Calculated properties

With r2SCAN+rVV10, we obtain for Nb$_2$TeS$_3$ in Pm an area-normalized exfoliation energy of 21.7 meV/Å², an E$_{exf}$ per atom of 73 meV per atom, an interlayer binding energy for an energetically more favourable stacking of 22.1 meV/Å² and a vacuum level shift ΔE$_{vac}$ across the layer of 0.51 eV.

With r2SCAN+rVV10, we obtain for CeHBrCl in P6$_3$mc an area-normalized exfoliation energy of 12.4 meV/Å², an E$_{exf}$ per atom of 43 meV per atom, a vacuum level shift ΔE$_{vac}$ across the layer of 0.05 eV and a net magnetisation M of the isolated layer of 1 μB per formula unit.

With r2SCAN+rVV10, we obtain for InCrTe4 in C2/m an area-normalized exfoliation energy of 24.5 meV/Å², an E$_{exf}$ per atom of 122 meV per atom, a rigid-layer exfoliation energy of 38.6 meV/Å², a single-layer electronic density of states at the Fermi energy of 0.50 per eV per atom and a work function of the layer of 5.44 eV.

Calculations on PtVTe$_4$ in C2/m with r2SCAN+rVV10 yield an area-normalized exfoliation energy of 24.3 meV/Å², an E$_{exf}$ per atom of 104 meV per atom, an interlayer binding energy for an energetically more favourable stacking of 25.5 meV/Å², a single-layer electronic density of states at the Fermi energy of 0.33 per eV per atom and a work function of the layer of 5.07 eV.

With r2SCAN+rVV10, we obtain for C12H13CdNO6S2 in P2_1 an area-normalized exfoliation energy of 12.1 meV/Å², an E$_{exf}$ per atom of 9 meV per atom, a monolayer IP of 6.17 eV and an E$_{vac}$ − E$_{CBM}$ (monolayer) of 1.90 eV.

Calculations on Rb$_2$CeBr$_8$ in C2/m with r2SCAN+rVV10 yield an area-normalized exfoliation energy of 7.3 meV/Å², an E$_{exf}$ per atom of 54 meV per atom, an interlayer binding energy for an energetically more favourable stacking of 9.6 meV/Å², a monolayer IP of 7.36 eV and an E$_{vac}$ − E$_{CBM}$ (monolayer) of 5.87 eV.

Calculations on YGaI in P-3m1 with r2SCAN+rVV10 yield an area-normalized exfoliation energy of 14.9 meV/Å², an E$_{exf}$ per atom of 37 meV per atom, a single-layer electronic density of states at the Fermi energy of 0.22 per eV per atom, a single-layer band overlap of 0.09 eV and a work function of the layer of 4.17 eV.

Calculations on ZrSe5 in Cmcm with r2SCAN+rVV10 yield an area-normalized exfoliation energy of 16.8 meV/Å², an E$_{exf}$ per atom of 64 meV per atom, a work function of the layer of 5.16 eV, a layer thickness z$_{max}$ − z$_{min}$ from atomic coordinates of 5.26 angstrom and an interlayer spacing in the crystal of 6.90 angstrom.

Calculations on CH$_3$KO$_4$S in P2$_1$/c with r2SCAN+rVV10 yield an area-normalized exfoliation energy of 15.7 meV/Å², an E$_{exf}$ per atom of 20 meV per atom, a monolayer IP of 5.92 eV and an E$_{vac}$ − E$_{CBM}$ (monolayer) of 0.21 eV.

With r2SCAN+rVV10, we obtain for FeSn$_2$(CN)$_6$ in P-3 an area-normalized exfoliation energy of 24.6 meV/Å², an E$_{exf}$ per atom of 72 meV per atom and a rigid-layer exfoliation energy of 33.7 meV/Å².

With r2SCAN+rVV10, we obtain for RbBr·H$_2$O in Pmma an area-normalized exfoliation energy of 34.7 meV/Å², an E$_{exf}$ per atom of 142 meV per atom, a monolayer IP of 4.97 eV, an E$_{vac}$ − E$_{CBM}$ (monolayer) of 1.21 eV and a layer thickness z$_{max}$ − z$_{min}$ from atomic coordinates of 5.41 angstrom.

With r2SCAN+rVV10, we obtain for Ni$_2$AsSe$_2$ in P6$_3$/mmc an area-normalized exfoliation energy of 31.2 meV/Å², an E$_{exf}$ per atom of 70 meV per atom, a single-layer electronic density of states at the Fermi energy of 0.46 per eV per atom, a work function of the layer of 5.36 eV and a layer thickness z$_{max}$ − z$_{min}$ from atomic coordinates of 4.84 angstrom.

Calculations on NbS$_2$Br$_2$ in C2/m with r2SCAN+rVV10 yield an area-normalized exfoliation energy of 14.5 meV/Å², an E$_{exf}$ per atom of 54 meV per atom, a monolayer IP of 5.90 eV and an E$_{vac}$ − E$_{CBM}$ (monolayer) of 4.02 eV.

With r2SCAN+rVV10, we obtain for CrIrTe in Cmcm an area-normalized exfoliation energy of 25.0 meV/Å², an E$_{exf}$ per atom of 61 meV per atom, a single-layer electronic density of states at the Fermi energy of 0.37 per eV per atom, a work function of the layer of 4.79 eV and a layer thickness z$_{max}$ − z$_{min}$ from atomic coordinates of 5.52 angstrom.

Calculations on YBr$_2$F in P6$_3$/mmc with r2SCAN+rVV10 yield an area-normalized exfoliation energy of 12.7 meV/Å², an E$_{exf}$ per atom of 43 meV per atom, a monolayer IP of 7.85 eV, an E$_{vac}$ − E$_{CBM}$ (monolayer) of 3.41 eV and a layer thickness z$_{max}$ − z$_{min}$ from atomic coordinates of 3.86 angstrom.

With r2SCAN+rVV10, we obtain for LuAgP$_2$S$_6$ in P-31c an area-normalized exfoliation energy of 15.9 meV/Å², an E$_{exf}$ per atom of 54 meV per atom, a monolayer IP of 6.45 eV, an E$_{vac}$ − E$_{CBM}$ (monolayer) of 3.79 eV and a layer thickness z$_{max}$ − z$_{min}$ from atomic coordinates of 3.38 angstrom.